Computed values

Within DD-r²SCAN, a B-vacancy complex in elemental silicon (most stable geometry for each charge state) is found to have a defect relaxation volume for q = 0 of -21.6 Å3, a lower bound over defect orientations of the formation energy change per unit tensile biaxial strain in the (001) plane, defect charge 0 of 126 meV/%, a (dE_f/dε_∥)_max over orientations, (001) biaxial strain, tension positive, q = 0 of 254 meV/%, a strain derivative of the defect formation energy for uniaxial stress along [110] (tensile strain positive), charge state 0, minimum over defect orientations of 21 meV/% and a rate of change of the formation energy with uniaxial-stress tensile strain along [110], q = 0, highest value over orientations of 217 meV/%.
Within DD-r²SCAN, a Cl-for-O substitution adjacent to an O-site vacancy in corundum (aluminum(III) oxide) (most stable geometry for each charge state) (remark: not checked against measurements) is found to have a relaxation volume ΔV_rel of the +1 charge state, Fermi energy at the valence band edge of 10.2 Å3, a defect relaxation volume in charge state +1 at E_F = E_CBM of 18.2 Å3, a change in formation energy per unit tensile biaxial strain in the (001) plane for charge state +1 with the Fermi level at the valence band maximum of -195 meV/%, a strain derivative of the defect formation energy for uniaxial stress along [100] (tensile strain positive), charge state +1, E_F at the VBM, minimum over defect orientations of -89 meV/% and a formation energy change per unit tensile strain under [100] uniaxial stress, highest value over orientations, q = +1, E_F at the valence band maximum of -34 meV/%.
A Hf-site vacancy adjacent to an interstitial Li atom in monoclinic hafnium(IV) oxide (most stable geometry for each charge state) was studied in DFT (r2SCAN) (remark: not checked against measurements), where its relaxation volume ΔV_rel of the -1 charge state, Fermi energy at the valence band edge equals 2.8 Å3, its defect relaxation volume in charge state -1 at E_F = E_CBM equals 1.9 Å3, its change in formation energy per unit tensile biaxial strain in the (001) plane for charge state -1 with the Fermi level at the valence band maximum equals -21 meV/% and its strain coefficient of the formation energy for uniaxial stress along [100], tension positive, charge state q = -1, E_F = VBM equals -93 meV/%.
Within DFT (r2SCAN), a Be-for-Zr substitution in baddeleyite (zirconium(IV) oxide) (most stable geometry for each charge state) (remark: not checked against measurements) is found to have a relaxation volume ΔV_rel of the -2 charge state, Fermi energy at the valence band edge of 5.6 Å3, a defect relaxation volume in charge state -2 at E_F = E_CBM of 5.3 Å3, a change in formation energy per unit tensile biaxial strain in the (001) plane for charge state -2 with the Fermi level at the valence band maximum of -57 meV/% and a strain coefficient of the formation energy for uniaxial stress along [100], tension positive, charge state q = -2, E_F = VBM of -115 meV/%.
A Se-for-N substitution in aluminium nitride (most stable geometry for each charge state) was studied in DD-r²SCAN (remark: not checked against measurements), where its relaxation volume ΔV_rel of the +1 charge state, Fermi energy at the valence band edge equals 15.5 Å3, its defect relaxation volume in charge state +1 at E_F = E_CBM equals 22.5 Å3, its change in formation energy per unit tensile biaxial strain in the (001) plane for charge state +1 with the Fermi level at the valence band maximum equals -228 meV/% and its strain coefficient of the formation energy for uniaxial stress along [100], tension positive, charge state q = +1, E_F = VBM equals -81 meV/%.
Interstitial Zr in CuAu-I ordered InGaAs2 (P-4m2) (an ordered alloy, in the lowest form on its migration path) was studied in hybrid DFT (HSE06) (remark: not checked against measurements), where its relaxation volume ΔV_rel of the +2 charge state, Fermi energy at the valence band edge equals 35.0 Å3 and its defect relaxation volume in charge state +2 at E_F = E_CBM equals 68.2 Å3.
Within DFT (r2SCAN), an interstitial La atom in 4H-carborundum (in the energetically most favorable arrangement on its migration route) (remark: not checked against measurements) is found to have a relaxation volume ΔV_rel of the +3 charge state, Fermi energy at the valence band edge of 27.0 Å3 and a defect relaxation volume in charge state +3 at E_F = E_CBM of 28.1 Å3.
Within hybrid DFT (HSE06), a F-for-O substitution adjacent to an O-site vacancy in rutile germanium(IV) oxide (most stable geometry for each charge state) (remark: not checked against measurements) is found to have a relaxation volume ΔV_rel of the +1 charge state, Fermi energy at the valence band edge of 4.1 Å3, a defect relaxation volume in charge state +1 at E_F = E_CBM of 12.5 Å3, a change in formation energy per unit tensile biaxial strain in the (001) plane for charge state +1 with the Fermi level at the valence band maximum of -201 meV/% and a strain coefficient of the formation energy for uniaxial stress along [100], tension positive, charge state q = +1, E_F = VBM of -55 meV/%.
A Cr-for-Co substitution in cobalt disilicide (Fm-3m) was studied in DFT (r2SCAN) (remark: it's magnetic in only some functionals), where its relaxation volume V_rel calculated with a supercell of 192 lattice sites equals 7.5 Å3, its distance from the point-defect atom to the closest silicon atom equals 2.40 Å, its Bader charge on the Cr point-defect atom equals 0.18 e and its μ_Cr of the defect atom (local, > 0 if aligned with the cell moment) equals 1.89 Bohr magnetons.
An Al-for-Si substitution in low quartz (silicon(IV) oxide) (most stable geometry for each charge state) was studied in DD-r²SCAN (remark: not checked against measurements), where its relaxation volume ΔV_rel of the +1 charge state, Fermi energy at the valence band edge equals 6.3 Å3 and its defect relaxation volume in charge state +1 at E_F = E_CBM equals 26.9 Å3.
Within DD-r²SCAN, a P-for-Si substitution adjacent to a P-for-Si substitution in beta-trisilicon tetranitride (most stable geometry for each charge state) (remark: the pair may not be bound; not checked against measurements) is found to have a relaxation volume ΔV_rel of the +2 charge state, Fermi energy at the valence band edge of -5.8 Å3, a defect relaxation volume in charge state +2 at E_F = E_CBM of -1.3 Å3, a change in formation energy per unit tensile biaxial strain in the (001) plane for charge state +2 with the Fermi level at the valence band maximum of 116 meV/%, a strain derivative of the defect formation energy for uniaxial stress along [100] (tensile strain positive), charge state +2, E_F at the VBM, minimum over defect orientations of 23 meV/% and a formation energy change per unit tensile strain under [100] uniaxial stress, highest value over orientations, q = +2, E_F at the valence band maximum of 43 meV/%.
A Mn-for-La substitution in hexagonal lanthanum sesquioxide (most stable geometry for each charge state) was studied in hybrid DFT (HSE06) (remark: not checked against measurements), where its relaxation volume ΔV_rel of the -1 charge state, Fermi energy at the valence band edge equals -1.2 Å3 and its defect relaxation volume in charge state -1 at E_F = E_CBM equals -2.0 Å3.